- monoclinic Cl6MgSr2 (P21/c): r2SCAN+rVV10 electron density-of-states effective mass 0.39 m_0, effective density of states at the conduction band edge at 300 K 6.1e+18 cm⁻³, energy separation to the next conduction band 0.63 eV, hole effective mass 2.5 m_0, density-of-states mass md* for holes 2.8 m_0, effective density of states in the valence band at 300 K 1.2e+20 cm⁻³
- CsRb2Cl3 (Immm): r2SCAN+SOC valence-band spin splitting Δv 0.00 meV, linear spin-splitting coefficient for holes 0.00 eV Å, magnitude of the conduction-band spin splitting 0.00 meV, conduction-band spin-splitting constant α 0.00 eV Å
- tetragonal CrFe2Mn5 (I4/mmm): DFT (r2SCAN) nearest-neighbour Cr–Mn distance 2.62 Å, nearest-neighbour Mn–Fe distance 2.62 Å, NN Mn–Mn separation 2.62 Å
- tetragonal F6NaRb2Tc (I4/mmm): DFT (r2SCAN) volume per atom 16 Å3/atom
- monoclinic K2SSe2Tl2 (C2/m): r2SCAN+rVV10 EFG Vzz (Se) -7.11 ×10²¹ V/m², η of the EFG at Se 0.43, EFG Vzz (S) 24.8 ×10²¹ V/m², η of the EFG at S 0.03, magnitude of the S quadrupole coupling constant 41.6 MHz, highest ν_NQR(S) 20.8 MHz
- cubic O4Pt3Sr (Pm-3n): DFT (r2SCAN) elastic stiffness C11 281 GPa, elastic stiffness C12 157 GPa, elastic stiffness C44 76.3 GPa
- trigonal Cu2MgSi2Y (P-3m1): DFT (r2SCAN) Y 4d electron count per atom (filled states) 2.3, centre of gravity of the occupied Y 4d states with respect to the Fermi energy -2.48 eV, Cu 3d electron count per atom (filled states) 9.7, centre of gravity of the occupied Cu 3d states with respect to the Fermi energy -3.66 eV, Si 3p electron count per atom (filled states) 3.6, centre of gravity of the occupied Si 3p states with respect to the Fermi energy -2.99 eV
- monoclinic Ca2Rh2Sn3 (C2/m): DFT (r2SCAN) Rh 4d electron count per atom (filled states) 8.6, centre of gravity of the occupied Rh 4d states with respect to the Fermi energy -2.46 eV, Sn 5s electron count per atom (filled states) 1.5, centre of gravity of the occupied Sn 5s states with respect to the Fermi energy -7.83 eV, Sn 5p electron count per atom (filled states) 3.0, centre of gravity of the occupied Sn 5p states with respect to the Fermi energy -3.19 eV
- SrMnS2 (Cmcm): DFT (r2SCAN) maximum spin moment within an atomic sphere 4.01 μB
- monoclinic Hf2Pd3Zn2 (C2/m): DFT (r2SCAN) perceptual lightness L* 75, a* coordinate in CIELAB color space 3, CIELAB b* (+ yellow, − blue) 11, chroma in the CIE L*a*b* colour space 11
- CsGd(SO4)2 (P-3): DFT (r2SCAN) basal-plane hole effective mass 10 m_0, hole effective mass along the c axis 17 m_0
- triclinic C5H11Cl2NO2PtS (P1): r2SCAN+rVV10 nearest-neighbour Pt–Cl distance 2.33 Å
- monoclinic Gd2O7Zr2 (P21/c): DFT (r2SCAN) average Bader volume per Gd atom 14.8 Å^3, average Bader volume per Zr atom 10.6 Å^3, average Bader volume per O atom 14.3 Å^3
- Si (C2/m): hybrid DFT (HSE06) calculated energy gap 1.2 eV; vs measured: Si (cubic, Fd-3m): band gap = 1.12 eV (298 K)
- triclinic Ca2Cr3O8 (P-1): r2SCAN+U average electron effective mass 3.60 m_0
- monoclinic Cr3KS5 (C2/m): DFT (r2SCAN) electron effective mass in a direction tilted 4 degrees from the a axis 2.0 m_0, electron m* (∥ b) 2.1 m_0, me* (4° from c*) 6.8 m_0